First-principles data

r2SCAN run on YbLiBO3 in P2_1/c, no. 14 finished: mean atoms-in-molecules (AIM) basin volume for Li = 2.9 Å^3, mean atoms-in-molecules (AIM) basin volume for Yb = 14.8 Å^3, mean atoms-in-molecules (AIM) basin volume for B = 1.6 Å^3, mean atoms-in-molecules (AIM) basin volume for O = 14.9 Å^3